DFT results

When Ti4VN4 (I4/m, tetragonal) is calculated with HSE, the volume per atom is 10 Å³ per atom.
When YSn3 (Cmcm, orthorhombic) (under an applied pressure of 2 GPa) is calculated with HSE, the calculated energy gap is 0.0 eV.
When Hg7O3Cl2 (Pbcm) (+2% biaxial strain in the (001) plane, other dimensions held) is calculated with HSE, the calculated energy gap is 1.9 eV.
When orthorhombic BeSiN2 ((001) biaxial strain, ε∥ = +1.5%, ε⊥ = 0) is calculated with r²SCAN, the calculated energy gap is 5.8 eV.
When V3CrN4 (R-3m, rhombohedral) is calculated with SCAN+rVV10 (remark: doubtful), the net magnetization is 0.1 μB/atom.
When RbZn2I5 (C2, monoclinic) is calculated with SCAN (remark: doubtful: it includes the strain energy of another functional's geometry), the E_form is -1.1 eV/atom.
When CoAuCuBi3 (P-3m1, trigonal) ((11-20) plane strained biaxially by -2.4%) is calculated with MACE-MPA-0 (machine-learned potential), the volume per atom is 22 Å³ per atom.
When CaZrN2O8 (P-3) is calculated with MACE-MPA-0 (machine-learned potential), the E_form is -1.3 eV/atom.
When Cr6FeNi5 (Immm) is calculated with PET-OMat-S (machine-learned potential), the E_form is 0.2 eV/atom.
When RuGe (C2/m, monoclinic) is calculated with GGA-PBEsol, the shortest Ru–neighbor distance in the first coordination shell is 2.470 Å and the maximum first-shell Ru–neighbour separation r_max is 3.022 Å.
We ran GGA-PBEsol on ScTiZr6 (P-6m2, hexagonal) and found that its volume per atom is 22 Å³ per atom.
When Sn3Cd4S3Se4 (R3m, rhombohedral) is calculated with PET-OMat-S (machine-learned potential), the E_form is -0.5 eV/atom.
When SrNbF6 (Fm-3m) (-3.6% uniaxial strain along [110]) is calculated with LDA, the volume per atom is 20 Å³ per atom.
We ran PET-OMat-S (machine-learned potential) on Zr5AlC2 (P-6m2, hexagonal) and found that its B0 is 112 GPa.
When Pt3MoSe6Te2 (Pmm2, orthorhombic) is calculated with r²SCAN+rVV10 (remark: doubtful: it includes the strain energy of another functional's geometry), the E_form is -0.1 eV/atom.
We ran HSEsol on MgAl2O4 (R3m, rhombohedral) and found that its calculated energy gap is 6.7 eV.
When NbMoS4 (P-3m1, trigonal) is calculated with GGA-PBEsol (remark: doubtful: it includes the strain energy of another functional's geometry), the E_form is -1.0 eV/atom.
We ran MACE-MPA-0 (machine-learned potential) on CoNi2Si4 (R-3m, rhombohedral) and found that its B0 is 149 GPa.
We ran SCAN on ScMnRh2 (P4/mmm, tetragonal) and found that its density of electronic states g(E) within roughly 0.2 eV on either side of the Fermi level is 0.416 states/eV per atom, its average electron speed at the Fermi level is 4.491 10⁵ m/s, its spin polarization around the Fermi energy is 36.61 % and its maximum local spin moment is 3.813 μ_B.
When GaB5P6 (P3m1, trigonal) ((10-10) plane strained biaxially by -1.5%) is calculated with SevenNet-l3i5 (machine-learned potential), the elastic strain energy is 4.958 meV atom⁻¹ and the average in-plane stress (tensile positive) is -4.231 GPa.
When Nb5Ni2 (I4/mmm) (at 4 GPa) is calculated with HSE, the density of electronic states g(E) within roughly 0.2 eV on either side of the Fermi level is 0.774 states/eV per atom.
When SiGe (P3m1, trigonal) is calculated with LDA, the volume per atom is 21 Å³ per atom.
We ran r²SCAN+D3(BJ) on GeSn2S4Se2 (C2/m) and found that its volume per atom is 23 Å³ per atom.
When Li4CuBr5 (R3m, rhombohedral) is calculated with HSE12, the calculated energy gap is 3.8 eV.
When Al4S4SeTe (C2/m, monoclinic) is calculated with GGA-PBEsol, the density ρ is 3.015 g/cm^3, the average nearest-neighbour interatomic distance is 2.321 Å, the cell length a is 11.20 Å, the length of lattice vector b is 3.713 Å, the cell length c is 11.93 Å and the cell angle beta (conventional cell) is 100.3 °.
We ran HSE on ReFe2Si3 (Cmmm, orthorhombic) and found that its calculated energy gap is 0.0 eV.
When HgMg4S2Te3 (R3m, rhombohedral) is calculated with GGA-PBEsol, the volume per atom is 29 Å³ per atom.
When Ir2Rh4Al3Cd3 (Pmmm) (on the lattice of Ir2Rh4Al3Ga3) is calculated with HSE, the density of electronic states g(E) within roughly 0.4 eV on either side of the Fermi level is 0.224 states/eV per atom.
We ran HSE on GaAl4AsSb4 (Imm2, orthorhombic) (under an applied pressure of 4 GPa) and found that its calculated minimum direct band gap is 1.437 eV.
When TaMnPt2 (I4/mmm, tetragonal) is calculated with GGA-PBEsol, the cell length a is 3.861 Å, the cell length c is 7.888 Å, the density ρ is 17.69 g/cm^3 and the average nearest-neighbour interatomic distance is 2.730 Å.
When WPtS4 (P-3m1, trigonal) is calculated with GGA-PBEsol, the density of electronic states g(E) within roughly 0.2 eV on either side of the Fermi level is 0.193 states/eV per atom.
We ran GFN1-xTB (tight binding) on NbMoSe4 (Pm, monoclinic) and found that its B0 is 58 GPa.